{"compound": "freestanding corundum-type Al2O3 (α phase, R-3c) nanosheet with (0001) faces and a thickness of 7 cation layers", "system": "indexed on a 4.8 × 4.8 × 13.0 Å cell, 2×2 cell, bare, doped with 1 Y for Al per 78 Å² cell, dopants in the outermost cation layer", "method": "r2SCAN+rVV10", "remark": "not checked against measurements", "mean change on doping in the bond vectors of cation layer 7 (counted from the face near the dopants) [Å]": 0.00}